crystal & space group & method & result \\
\hline
HoPS & Pnma & DFT (r2SCAN) & Ho phonon band center 112 cm-1; P phonon band center 271 cm-1; S phonon band center 260 cm-1 \\
LaYTe3 & Cmcm & r²SCAN+rVV10 & La phonon band center 94 cm-1; Y phonon band center 133 cm-1; Te phonon band center 96 cm-1 \\
ordered Sr$_{0.5}$Ca$_{0.5}$N & C2/m, no. 12 & DFT (r2SCAN) & Sr phonon band center 131 cm-1; Ca phonon band center 218 cm-1; N phonon band center 404 cm-1 \\
CuAu-ordered In$_{0.5}$Ga$_{0.5}$P & - & DFT (r2SCAN) & In phonon band center 127 cm-1; Ga phonon band center 169 cm-1; P phonon band center 303 cm-1 \\